First-principles data

DFT-PBE run on MgO (space group R-3m, rhombohedral) finished: energy relative to the rocksalt structure = 60.06 meV/atom